First-principles data

* Cu4NbRh (space group F-43m): DFT (r2SCAN) density of states within about 0.4 eV of the Fermi level 0.368 states/eV per atom
* Al3Sc2Zn (space group R-3m): DFT (PBEsol) density of states within about 0.4 eV of the Fermi level 0.681 states/eV per atom
* Co3Mo (space group I4/mmm): DFT (r2SCAN) density of states within about 0.4 eV of the Fermi level 0.829 states/eV per atom, spin polarisation near the Fermi level -26.98 %, largest spin moment on one atom 1.505 μB
* Mg3CuAl3Ge2 (space group P-62m): DFT (r2SCAN) density of states within about 0.4 eV of the Fermi level 0.241 states/eV per atom
* Ti2AlN (space group P63/mmc), Nb substituting for Ti, 1 in 16: hybrid DFT (HSE06) density of states within about 0.4 eV of the Fermi level 0.320 states/eV per atom
* Fe5Ni6Si (space group C2/m): HSEsol density of states within about 0.4 eV of the Fermi level 0.316 states/eV per atom, spin polarisation near the Fermi level -32.27 %, largest spin moment on one atom 3.267 μB
* Au8AgIn2 (space group Immm): DFT (PBEsol) density of states within about 0.4 eV of the Fermi level 0.323 states/eV per atom
* La2RhSi3 (space group P6/mmm), substitutional germanium impurity at the silicon site (GeSi), 1 in every 12 substituted: DFT (LDA) density of states within about 0.4 eV of the Fermi level 0.485 states/eV per atom
* C11b AlCr2 (space group I4/mmm): OFR2 (remark: doubtful: the average over energy may be far from the value at the Fermi level itself, and can even change the other way) density of states within about 0.4 eV of the Fermi level 0.762 states/eV per atom
* Al3NiRhRu (space group P4mm): DFT (r2SCAN) density of states within about 0.4 eV of the Fermi level 0.298 states/eV per atom
* Ag5Ca2Zn2 (space group P4/mmm), neutral interstitial calcium (Ca(i)), 36-atom host supercell: WC density of states within about 0.4 eV of the Fermi level 0.393 states/eV per atom
* Au3CuNi2Sn6 (space group P-31m), substitutional zinc impurity at the gold site (ZnAu) (next to 2 Ni and 6 Sn), 1 in every 9 substituted: DFT (r2SCAN) density of states within about 0.4 eV of the Fermi level 0.379 states/eV per atom
* Cr8GaTa3 (space group P3m1): hybrid DFT (HSE06) density of states within about 0.4 eV of the Fermi level 0.448 states/eV per atom
* Ca2GaIr2Si (space group P4mm), neutral iridium antisite on the calcium site (IrCa) (8-fold site), 24-atom host supercell: r2SCAN+SOC density of states within about 0.4 eV of the Fermi level 0.369 states/eV per atom
* CrNb2 (space group I4/mmm), neutral hydrogen in an interstitial position (H(i)), 27-atom host supercell: SOGGA density of states within about 0.4 eV of the Fermi level 1.036 states/eV per atom
* Pt2W (space group C2/m): LDA (VWN) density of states within about 0.4 eV of the Fermi level 0.523 states/eV per atom